Calculated properties

We ran TASK on an N vacancy near the SiO₂/Si₃N₄ interface (3-coordinated site (all Si) in amorphous Si₃N₄, 5.0 Å away from interface 2) (remark: one site in one model; the glass itself may hold the carrier; not converged with the cell's size; the same calculation in HSE06 missed its lab check) and found that its E(-1/-2) − E_V, with E_V of amorphous Si₃N₄ is 3.85 eV and its E(-2/-3) − E_V, with E_V of amorphous Si₃N₄ is 4.28 eV.